Computed values

am-InGaZnO4, Ga atom (bonded to 4 O; 3.16 Å from the defect) at an O vacancy (charge +2; the missing O was bonded to 2 In and 2 Zn; nearest metals Zn at 2.1 Å, In at 2.3 Å, In at 2.4 Å, Zn at 2.6 Å and Ga at 3.2 Å) by HSE06 on r²SCAN geometries (remark: such values missed their lab check; a learned potential made the glass) → C_Q (e²qQ/h) of ⁷¹Ga 27.9 MHz